crystal & space group & case & method & calculated band gap [eV] \\
\hline
CdSe (cadmium(II) selenide) & - & sheet & GLLB-SC & 1.0 \\
W3Ta3Co7 & R3m & - & LAK & 0.0 \\